DFT results

Q: What does DFT-r2SCAN give for an O atom (bonded to 3 Ga; 3.40 Å from the defect) at an O vacancy (charge +2; the missing O was bonded to 3 Ga; nearest metals Ga at 1.7 Å, Ga at 2.1 Å, Ga at 2.8 Å, Ga at 3.1 Å and Ga at 3.6 Å) in glassy Ga2O3 (remark: such values missed their lab check; a learned potential made the glass; includes a lasting rearrangement of the glass)?
A: The ¹⁷O QCC (C_Q) is 5.39 MHz and the electric-field-gradient (EFG) asymmetry η is 0.30.

Q: What does DFT-r2SCAN give for an O atom (bonded to 1 In and 2 Ga; 3.10 Å from the defect) at an O vacancy (charge +2; the missing O was bonded to 3 Ga; nearest metals Ga at 2.2 Å, Ga at 2.2 Å, Ga at 2.8 Å, Ga at 2.9 Å and Ga at 3.5 Å) in amorphous In-Ga oxide (In:Ga = 1:1) (remark: such values missed their lab check; a learned potential made the glass)?
A: The ¹⁷O QCC (C_Q) is 5.92 MHz and the electric-field-gradient (EFG) asymmetry η is 0.63.